First-principles data

Formula & Space group & Case & Method & Result \\
\hline
TiPd & - & thin film exposing the (100) face, approximately 11 Å thick, with Au on the outermost Pd sites & LDA & calculated energy gap 0.00 eV \\
rhombohedral Mg3MoO6 & No. 146 & lithium atom occupying a magnesium lattice site (LiMg) (site 1 of 3), sublattice concentration 1/21 & r2SCAN & energy of substitution 3.66 eV \\